Calculated properties

[MACE-MPA-0 (machine-learned potential)] CdPd2Ca2 in Immm: cell volume per atom = 23 Å³/atom
[r2SCAN] GaCuPdBa in R3m: lattice constant a = 4.389 Å, length of lattice vector c = 16.79 Å, calculated density = 6.704 g/cm3, average nearest-neighbor distance ⟨d_NN⟩ = 2.703 Å, d_min(Pd–first shell) = 2.554 Å, distance from Pd to its farthest first-shell neighbor = 2.639 Å